Simulation summary

polar orthorhombic (Pca21) ZrO2 with Be on 3.12% of the cation sites and compensating vacancies on 1.56% of the O sites ((001) film at -2% biaxial strain, one quasi-random Zr31BeO63 cell) was studied in r²SCAN (remark: not checked against measurements), where its mean static relative permittivity at constant strain equals 26.1, its film k value (static, out-of-plane, fixed strain) equals 32.0, its average high-frequency dielectric constant ε$_∞$ equals 4.96, its static dielectric tensor component ε$_{11}$ at fixed strain, with 1 along the long axis a equals 20.9, its clamped static relative permittivity along b equals 25.5 and its low-frequency dielectric constant along [001], the polar axis, at constant strain equals 32.0.
Within CCSD(T)//PBE0-D3(BJ), the gas-phase reaction Si(NH2)2(NMe2)2 → Si(NH2)(NMe2)2 + NH2 (remark: not checked against measurements) is found to have a bond dissociation enthalpy at 298 K of 466.8 kJ mol⁻¹.
An O atom (bonded to 3 Ga; 3.64 Å from the defect) at interstitial H (charge +1; as a hydroxyl; nearest metals Zn at 2.5 Å, Ga at 2.5 Å, In at 2.6 Å, In at 3.4 Å and In at 3.4 Å) in a-InGaZnO$_4$ was studied in r²SCAN (remark: not checked against measurements; a learned potential made the glass; without the cell's charged background, about 0.2 eV higher per unit of positive charge; with the core hole its sign may differ), where its initial-state O 1s binding energy relative to the average for oxygen in the defect-free film equals 0.72 eV and its initial-state O 1s core-level binding energy shift relative to the same atom in the defect-free structure equals -0.01 eV.
Within transition-state theory on optB88-vdW//r2SCAN+rVV10, the reaction [C5H14NSi]* + TaCl5 → Cl* + [C5H14NSi]TaCl4* at a full inhibitor layer of (dimethylamino)trimethylsilane (bound by SiMe3(NMe2) → SiC5H14N* + ½ H2; 2.0 per nm²) on bare W(110) surface (1.48 nm² cell, gas at 10 Pa) (remark: not checked against measurements; an unconfirmed saddle; its electronic state is in doubt; other bonds change too; the product can fall back, so it assumes a further step that takes 1 s; with estimated vibrations) is found to have a log10(net TOF / s⁻¹) at 250 °C, without competing reactions of -1.8, a log10(net TOF / s⁻¹) at 400 °C, without competing reactions of -1.7 and a log10(net TOF / s⁻¹) at 550 °C, without competing reactions of -3.5.
The reaction O-H* + MoO2Br2 → O-MoOBr2(OH)* on amorphous MoO3 with 4.1 OH per nm² (a model of molybdenum's native oxide) (1.46 nm² cell, gas at 10 Pa) was studied in transition-state theory on optB88-vdW//r2SCAN+rVV10 (remark: r2SCAN+rVV10 missed its lab check on sticking probabilities; an upper limit; from a constrained structure, not a true saddle; one patch of a glass that a learned potential made; the product can fall back, so it assumes a further step that takes 1 s; with estimated vibrations), where its log10(net TOF / s⁻¹) at 150 °C, without competing reactions equals -6.2, its log10(net TOF / s⁻¹) at 250 °C, without competing reactions equals -7.7, its log10(net TOF / s⁻¹) at 350 °C, without competing reactions equals -8.7 and its log10(net TOF / s⁻¹) at 450 °C, without competing reactions equals -9.5.
Interstitial N in cubic Co (Fm-3m, cubic) (ferromagnetic, under 1 bar of N2, if no compound forms) was studied in PBEsol on rescaled RPBE geometries (remark: the same calculation in RPBE missed its lab check on heats of solution), where its base-10 logarithm of the solid solubility of nitrogen at 400 °C in atoms per matrix atom equals -2.3 and its base-10 logarithm of the solid solubility of nitrogen at 800 °C in atoms per matrix atom equals -3.1.
orthorhombic YNiSi (Pnma, orthorhombic) (r2SCAN structure, axes b < a < c) was studied in r2SCAN + spin-orbit coupling, where its ballistic conductance per unit area across the (001) plane equals 0.370 ×10¹⁵ S/m², its ballistic conductance per unit area across the (100) plane equals 0.362 ×10¹⁵ S/m², its ballistic conductance per unit area across the (010) plane equals 0.631 ×10¹⁵ S/m², its ballistic conductance per unit area across the (110) plane equals 0.569 ×10¹⁵ S/m², its ballistic conductance per unit area across the (101) plane equals 0.370 ×10¹⁵ S/m² and its ballistic conductance per unit area across the (011) plane equals 0.589 ×10¹⁵ S/m².
ruthenium substituting for aluminum at the Σ7 (321)[-111] symmetric tilt grain boundary in CsCl-type RuAl (one antisite atom per 1.00 nm²) was studied in GGA-PBEsol (remark: not checked against measurements), where its Rice-Wang change in work of separation per antisite atom, with the antisite atom at its most stable site on either fracture surface (negative = embrittling) equals 0.35 eV.
Within HSE06-D3(BJ)//r2SCAN+rVV10, the etch reaction MnCl2(s) + 2 PMe3(g) → MnCl2(PMe3)2(g) of bulk MnCl$_2$ crystal (R-3m) (remark: only r2SCAN+rVV10 has a lab check's verdict) is found to have an overall ΔE per removed atom of 0.17 eV.
The reaction N-H* + AlH3(NMe3) → N-AlH2(NMe3)* + H2 (AlH3(NMe3) = trihydrido(trimethylamine)aluminium) on non-crystalline Si$_3$N$_4$ with 4.3 surface NH$_2$ and 4.3 surface NH per square nanometer (1.16 nm² cell, gas at 10 Pa) was studied in transition-state theory on rev-vdW-DF2//r2SCAN+rVV10 (remark: this method missed its lab check on sticking probabilities; its edge-sharing tetrahedra may be unusually reactive; one patch of a glass that a learned potential made; the slab has a lower form; with estimated vibrations), where its base-10 logarithm of the unimolecular rate constant from the adsorbed state in s⁻¹ at 250 °C equals 2.2.
an isolated pair of neutral K and La atoms (lowest electronic state found) was studied in scalar-relativistic r2SCAN, where its E$_{HOMO}$ at R = 1.2 Å equals -3.34 eV, its E$_{HOMO}$ at R = 1.3 Å equals -3.12 eV, its E$_{HOMO}$ at R = 1.4 Å equals -2.81 eV, its E$_{HOMO}$ at R = 1.5 Å equals -2.58 eV, its E$_{HOMO}$ at R = 1.6 Å equals -2.70 eV and its E$_{HOMO}$ at R = 1.8 Å equals -2.59 eV.
Within RPBE//PBE0-D3(BJ), the gas-phase reaction Hdmap → CH3C(CH2)OH + HN(CH3)2 (Hdmap: 1-dimethylamino-2-propanol) (remark: not checked against measurements) is found to have a reaction enthalpy Δ$_r$H at T = 298 K of 16.1 kJ mol⁻¹.
Within r2SCAN-D4/SMD//B3LYP-D4 with no outer waters and a literature proton hydration energy, the aqueous half-reaction [Ru(C2H8N2)(H2O)4]³⁺ + e⁻ ⇌ [Ru(C2H8N2)(H2O)4]²⁺ (ligand, in any protonation state: ethylenediamine) (remark: the same calculation in ωB97M-V/SMD missed its lab check; the method's mean absolute error on like measurements is 0.26 V) is found to have a standard electrode potential vs SHE of 0.18 V.
Within GGA-PBEsol, (La, Al) co-substituted perovskite SrTiO$_3$ (1 La on Sr sites and 1 Al on Ti sites per 4 formula units) (lowest arrangement found, (111) film at -2% biaxial strain, space group P1, pseudocubic axes a ≤ b ≤ c) (remark: not checked against measurements; for one orientation of the dopants; the cell is polar, so this may be a frozen ferroelectric's response; omits the quantum motion that keeps real SrTiO3 non-polar; includes local shifts around the defects) is found to have a polarization estimated from nominal ionic charges of 2.0 μC/cm².
Within B2GP-PLYP-D3(BJ)//ωB97X-D3(BJ), the dissociative attachment process e + SiHClBr → H⁻ + SiClBr in the gas phase (remark: not checked against measurements) is found to have a thermochemical threshold at 0 K of 1.49 eV.
Within r2SCAN+rVV10, butane adsorbed on α-cristobalite SiO2(101) with 4.9 single silanols per nm² (coverage 0.61 per nm², intact) (remark: this method missed its lab check) is found to have an adsorption energy (negative if bound) of -0.37 eV.